DFT results

RPBE on rescaled r2SCAN geometries gives a substrate-free layer, 0.66 nm thick, parallel to the (112) plane of NbP (niobium phosphide) (space group I41md, #109) (6-atomic-layer slab with inequivalent surfaces, ordered H overlayer adsorbed on the Nb-terminated top at a coverage of 3.4 atoms nm⁻², current in the [1-10] direction at 300 K) (remark: not checked against measurements; for the clean film: functionals differ widely on its moments) a ballistic conductance normalised by that of the bare film for the same transport direction of 0.733.

r2SCAN meta-GGA predicts that a free-standing 3.08 nm thick (111) film of Rh (space group Fm-3m) (14 atomic layers, with 8 O atoms/nm² adsorbed in an ordered layer on the top face, 300 K, current along [1-21]) (remark: not checked against measurements; for the clean film: magnetic here, unlike the bulk, perhaps spuriously; for the clean film: functionals differ widely on its moments) has a ballistic conductance normalised by that of the bare film for the same transport direction of 0.871.

r2SCAN meta-GGA predicts that a free-standing 1.14 nm thick (001) film of TaP (space group I41md) (8 atomic layers, unlike faces with the top one Ta-terminated, with 9 F atoms/nm² adsorbed in an ordered layer on the top face, 300 K, current along the more conductive in-plane <100> axis) (remark: not checked against measurements; for the clean film: magnetic here, unlike the bulk, perhaps spuriously; for the clean film: functionals differ widely on its moments) has a ballistic conductance normalised by that of the bare film for the same transport direction of 1.43.

RPBE on rescaled r2SCAN geometries gives a free-standing 0.87 nm thick (111) film of TiSi2 (space group Fddd) (with a the shortest axis and c the longest, 14 atomic layers, both faces Si-terminated and cut 0.28 Å above the next Si layer, with 4.4 N atoms/nm² adsorbed in an ordered layer on the top face, 300 K, current along [1-10]) (remark: not checked against measurements; for the clean film: partly reconstructed from the ideal cut) a ballistic conductance normalised by that of the bare film for the same transport direction of 0.926.

RPBE on rescaled r2SCAN geometries predicts that a substrate-free layer, 1.3 nm thick, parallel to the (0001) plane of TaN (tantalum nitride) (space group P-6m2, #187) (conduction along [1-100] at 300 K, ordered array of 6.7 hydrogen adatoms per nm² on the upper face of 9 atomic layers ending in tantalum on both sides) (remark: not checked against measurements; a slightly lower magnetic state may exist; for the clean film: functionals differ widely on its moments) has a ballistic conductance normalised by that of the bare film for the same transport direction of 0.591.